{"compound": "HoCo4Ni", "space_group": "P-6m2", "method": "r2SCAN meta-GGA", "D_calc [g cm⁻³]": 9.40, "E_hull (compound itself excluded from the hull) [meV/atom]": 49, "Fermi-level density of states [per eV per atom]": 0.62}
{"compound": "Ag16PdTa15O48", "space_group": "R-3", "method": "r2SCAN meta-GGA", "V/N [Å³ per atom]": 12.0}
{"compound": "Hg2CdTe2S", "space_group": "P3m1", "method": "r2SCAN+rVV10", "net magnetization [Bohr magnetons per atom]": 0.00}
{"compound": "Fe8Al(10-10) surface", "space_group": "R-3", "system": "slab: large", "method": "RPBE", "H adsorption energy (RPBE) [eV]": -0.607}
{"compound": "(H3O)4HfWF12", "space_group": "C2/m", "method": "r2SCAN+rVV10", "remark": "the magnetic order is undecided", "maximum magnetic moment on an individual atom [Bohr magnetons]": 0.89, "net magnetization [T]": 0.08, "ferromagnetic stabilization energy relative to the lowest competing magnetic order [meV per magnetic atom]": 0.0}
{"compound": "TiRuGa", "space_group": "I4mm", "system": "(110) surface", "method": "r2SCAN meta-GGA", "work function φ [eV]": 4.58}
{"compound": "MgMoTeO6", "space_group": "P2_12_12", "method": "r2SCAN+rVV10", "K0 [GPa]": 68}
{"compound": "Mn2FeGe5", "space_group": "P-4n2", "system": "single indium impurity atom", "method": "r2SCAN meta-GGA", "dissolution energy of indium [eV]": 0.27, "enthalpy of solution of In at saturation [eV]": 0.27, "lattice volume change per dissolved indium atom [Å^3]": 10.2}
{"compound": "ZrSnO3", "space_group": "I4/m", "method": "r2SCAN meta-GGA", "net magnetization [Bohr magnetons per atom]": 0.00}
{"compound": "Li2Pb2S3", "space_group": "C2/m", "method": "HSE06 hybrid DFT", "computed Eg^dir [eV]": 1.72}
{"compound": "Hf3GeN(130) surface", "space_group": "Cmcm", "method": "r2SCAN meta-GGA", "F adsorption energy (r2SCAN) [eV]": -2.876}
{"compound": "RbNaO", "space_group": "P4/nmm", "method": "TDDFT on the F centre (PBE0, in an embedded cluster)", "mean F-center absorption energy (TDDFT) [eV]": 3.40, "photon energy hν of the lowest F-centre band component (TDDFT) [eV]": 3.344, "F-center band splitting (TDDFT) [eV]": 0.09}
{"compound": "Pd3B", "space_group": "Pnma", "method": "RPBE", "remark": "on (001)", "RPBE electric double-layer capacitance [μF/cm²]": 15.7, "zero-charge potential calculated with the RPBE functional [V]": 0.02}
{"compound": "Be2SnGeP4", "space_group": "I-4", "method": "r2SCAN+rVV10", "V/N [Å³ per atom]": 18.6}
{"compound": "Nb4W5", "space_group": "I4/mmm", "method": "r2SCAN meta-GGA", "V/N [Å³ per atom]": 16.7}
{"compound": "SrBi2O6", "space_group": "P-31m", "system": "neutral vacant O site", "method": "r2SCAN meta-GGA", "change in net spin moment caused by a single vacancy [Bohr magnetons]": 0.00}
{"compound": "Y2AuGe", "space_group": "Amm2", "method": "r2SCAN meta-GGA", "modulus of rigidity [GPa]": 50, "modulus of elasticity in tension [GPa]": 125}
{"compound": "Tb5Ge3C", "space_group": "P63/mcm", "system": "(0001) surface", "method": "r2SCAN meta-GGA", "surface energy [J m-2]": 0.95}
{"compound": "Sr3Al2O6", "space_group": "P21/c", "measured": "Sr3Al2O6 (Pa-3): band gap = 6.3 eV", "method": "G0W0@r2SCAN", "computed Eg^QP (G₀W₀) [eV]": 6.63}
{"compound": "TlBa2SbO6", "space_group": "Fm-3m", "method": "r2SCAN meta-GGA", "modulus of rigidity [GPa]": 66, "modulus of elasticity in tension [GPa]": 170}
{"compound": "Bi2O2S", "space_group": "Pnnm", "method": "HSE06 hybrid DFT", "computed Eg [eV]": 1.57}
{"compound": "Ni3AlO6", "space_group": "P-3m1", "method": "r2SCANh", "heat of formation [eV per atom]": -1.66}
{"compound": "Zr3Al3C", "space_group": "Fd-3m", "system": "interstitial P atom", "method": "r2SCAN meta-GGA", "P-induced change in net cell magnetic moment (one atom added) [Bohr magnetons]": 0.00}
{"compound": "CaBi2O4(11-1) surface", "space_group": "C2/c", "method": "r2SCAN meta-GGA", "surface energy [J m-2]": 0.37}